Simulation summary

Nb2TaTiGe2 (P4mm) / SevenNet-0 (machine-learned potential) (remark: doubtful: the cell is unstable against strain in DFT) / G_VRH 42.91 GPa / polycrystalline Young's modulus (Hill) 119.6 GPa / elastic stiffness c11 206.8 GPa / elastic stiffness c12 186.6 GPa / elastic stiffness c13 146.2 GPa / elastic stiffness c33 325.7 GPa
Al3Ru3W2 (Amm2) / PET-OMAD-S (machine-learned potential) / mean atomic volume 14.2 Å³ per atom